DFT results

## BH₃(ads) → BH₂(ads) + H(ads) on Mo(110) at an O precoverage of 10.7 nm⁻², slab cell with a surface area of 1.12 nm²
RPBE//rev-vdW-DF2 results
remark: the layer rearranges into a higher form than its reference, and a lower one may exist; the layer rearranges into a lower form than its reference; the layer has a lower arrangement that the search missed
reverse activation barrier from the separately adsorbed products: 0.27 eV